According to HSE06, Cr on Si's site in diamond cubic Si (space group Fd-3m) (charge -1, spin 3/2, about C3v symmetry, nucleus: Si with 3 Si at 2.32 to 2.36 Å and 1 Cr at 2.43 Å, 2.43 Å from the atom with the most spin, mean of 3 alike) (remark: the isotropic part lacks core polarization) has a Fermi-contact hyperfine coupling a for silicon-29 of 68.3 MHz and a ²⁹Si anisotropic HFCC A_aniso (A∥ = A_iso + 2A_aniso) of 5.57 MHz.
According to ωB97M-V//ωB97X-D3(BJ), the gas-phase dissociative electron attachment e⁻ + AlH2Et → AlH2⁻ + C2H5 (remark: not checked against measurements) has a thermodynamic threshold energy at 0 K of 2.21 eV.
According to ωB97M-V//r²SCAN+rVV10 with a CCSD(T) cluster correction, the etch step (*O)2Si(OH)2 + HF(g) → (*O)2SiF(OH) + H2O(g) (HF replacing OH) on amorphous SiO₂ surface with 4.1 OH nm⁻² (initial Si site coordination: 4 O at 1.60/1.63/1.64/1.64 Å, A_cell = 1.45 nm²) (remark: r2SCAN+rVV10 missed its lab check on barriers; one patch of a glass that a learned potential made; one site of one small amorphous model; the surface is metastable, as it has a lower form) has an energy barrier from the adsorbed state of 1.01 eV, an energy of the TS referenced to the separated reactants of 0.49 eV and an energy barrier of the back reaction from the adsorbed products of 0.86 eV.
According to r²SCAN+rVV10, monoclinic (P21/c) Hf0.5Zr0.5O2 with Te on 12.5% of the cation sites (stress-free, one quasi-random Hf14Zr14Te4O64 cell) (remark: not checked against measurements) has a calculated Eg (counting any defect levels) of 3.19 eV.
According to r²SCAN+rVV10, the band of the bend of NH bonded to two Si (the highest in wavenumber of 3 such; one mode per cell) at the reacting site after the step N-H* + SiMe2(NMe2)2 → N-SiMe2(NMe2)* + HNMe2 on β-phase Si₃N₄ (0001) surface with areal densities of 6.0 NH₂/nm² and 6.0 NH/nm² (cell covering 1.5 square nanometres) (remark: not checked against measurements; the product may have lower forms) has an infrared intensity per cell for polarization perpendicular to the surface of 99 km/mol.
According to r2SCAN, a freestanding nanowire (growth direction [110], diameter 1.65 nm) of MoSi₂ (space group I4/mmm, No. 139) (72 atoms per unit cell, composition Mo₂₄Si₄₈, T = 300 K, transport along the wire axis) (remark: not checked against measurements; the k-mesh may miscount a channel) has a Sharvin conductance at a Fermi-level offset of -0.2 eV of 5.87 G₀, a Sharvin conductance at a Fermi-level offset of -0.1 eV of 4.84 G₀, a Sharvin conductance at a Fermi-level offset of +0.1 eV of 4.32 G₀ and a Sharvin conductance at a Fermi-level offset of +0.2 eV of 6.15 G₀.
At the r²SCAN+rVV10//rev-vdW-DF2 level, cyclo[C(CH2CH3)(O)CHCHCHCH] adsorbed on Mo(110) (remark: the same calculation in rev-vdW-DF2 missed its lab check) shows an energy of formation from CH₄(g), H₂O(g) and H₂(g) of 4.91 eV.
At the rev-vdW-DF2 level, the band of the bend of OH bonded to two Hf (the higher in wavenumber of 2 such; one mode per cell) at the reacting site before the step OH* + CF3COOH → O2CCF3* + H2O on (1̄11) facet of monoclinic HfO₂ hydroxylated to 2.3 terminal and 2.3 bridging OH sites per nm² (cell covering 1.3 square nanometres) (remark: such values missed their lab check in r2SCAN+rVV10) shows a wave number (harmonic) of 1080 cm^-1.
According to r2SCAN, a Mn substitutional on Ta next to a vacant Ta site in θ-TaN (space group P6̄m2, No. 187) (in the lowest-energy configuration along its migration path) (remark: not checked against measurements) has an algebraically smallest eigenvalue of Pij, the elastic dipole tensor (positive if the crystal expands) of -29.3 eV, an intermediate principal elastic dipole component (sign convention: positive = expansive) of -4.5 eV and a largest principal value of the elastic dipole tensor (positive for lattice expansion) of -3.0 eV.
At the scalar-relativistic MP2 level, an isolated pair of neutral C and Ru atoms (lowest electronic state found, head-on collision, by centre-of-mass energy) (remark: not checked against measurements) shows a minimum interatomic separation R_min in a collision at 3 eV of 1.172 angstrom, a minimum interatomic separation R_min in a collision at 10 eV of 1.096 angstrom, a minimum interatomic separation R_min in a collision at 30 eV of 0.972 angstrom, a minimum interatomic separation R_min in a collision at 100 eV of 0.793 angstrom, a minimum interatomic separation R_min in a collision at 300 eV of 0.606 angstrom and a minimum interatomic separation R_min in a collision at 1000 eV of 0.4027 angstrom.
At the r2SCAN level, a Cu-on-Al antisite in Cu₃Al (space group Pmmn, No. 59) (in the setting with a < b) shows a point-defect relaxation volume from a 192-site supercell calculation of -2.4 Å3, a shortest defect–Cu distance of 2.55 angstrom and a Bader net charge of the copper atom forming the defect of 0.01 e.
According to HSE06, V_O defect in the interface region of a-HfO₂ on a-InGa₃Zn₂O₈ (site with 3 Hf and 1 Zn neighbors in amorphous HfO₂, 2.0 Å away from interface 1) (remark: one site in one model) has a net spin magnetic moment in charge state 0 of 0.00 Bohr magnetons and a smallest Hf-Zn spacing across the vacancy for defect charge 0 of 2.91 angstrom.
According to HSE06 on r²SCAN geometries, an O atom (bonded to 1 In and 2 Zn; to 1 In and 3 Zn without the defect; 2.85 Å from the defect) at interstitial H (charge +1; as a hydroxyl; nearest metals Zn at 2.4 Å, Zn at 2.6 Å, In at 2.7 Å, In at 2.9 Å and Zn at 3.0 Å) in amorphous In-Ga-Zn oxide (In:Ga:Zn = 5:1:6) (remark: such values missed their lab check; a learned potential made the glass; the sign means little, as η is near 1) has a ¹⁷O NMR quadrupolar coupling parameter C_Q of -3.01 MHz.
According to PBEsol + Boltzmann transport with a constant mean free path, fluorite-type ScH₂ (r2SCAN-optimized geometry) (remark: the same calculation in r2SCAN missed its lab check) has an apparent carrier concentration from the magnitude of the mean Hall coefficient at 295 K of 22.2 ×10²² cm⁻³ and a Hall mobility per nm of mean free path at 295 K of 0.223 cm²/(V s).
According to ωB97X-D3(BJ), gaseous InMeI⁻ (singlet, anion of: iodo(methyl)indium) has an In–C distance of 2.263 angstrom, an In–I distance of 2.903 angstrom and an angle subtended at In by C and I of 91 °.
According to HSE06 (partly with r²SCAN force constants) + T-matrix and Boltzmann transport, a Si substitutional on B in cubic BAs (space group F4̄3m, No. 216) (1×10²⁰ cm⁻³ of defects in the +1 charge state, neglecting phonon-carrier scattering) (remark: the same calculation in r2SCAN missed its lab check on dopants that give free carriers) has a defect contribution to the mean phonon scattering rate at 1.5 THz of 0.051 ns⁻¹, a defect contribution to the mean phonon scattering rate at 2 THz of 0.18 ns⁻¹, a defect contribution to the mean phonon scattering rate at 3 THz of 1.4 ns⁻¹, a defect contribution to the mean phonon scattering rate at 4 THz of 20 ns⁻¹, a defect contribution to the mean phonon scattering rate at 6 THz of 44 ns⁻¹ and a defect contribution to the mean phonon scattering rate at 8 THz of 13 ns⁻¹.